Calculated properties

r²SCAN + one-dimensional multiphonon theory with HSE06 coupling gives the (V_C–V_C) defect complex in cubic diamond (carbon) (overall spin moment 1 μB when the defect charge is +1, 2 μB when it is 0) (remark: the spin is unsure; a real capture probably passes through an excited state; from an extrapolated curve; other routes probably dominate; such values missed their lab check badly, and real capture can be far faster) a direct multiphonon hole capture cross-section at 300 K, charge state 0 of 8.1e-20 cm².
r²SCAN+rVV10 gives the clean TiO₂-terminated tetragonal SrTiO₃(001) surface after substitution of 2.5 O nm⁻² by 2 F each (1.21 nm² supercell) a pre-modification mean Bader charge of surface Ti that becomes bonded to 1 added F of 2.29 e, an average Bader charge on surface Ti atoms with 1 added F, after surface modification of 2.28 e, a ⟨d(Ti–O)⟩ of the intact back bonds before modification for surface Ti bonded to 1 of the added F atoms of 1.946 Å and an average backbond length to O after the modification for surface Ti bound to 1 of the added F (intact backbonds only) of 1.876 Å.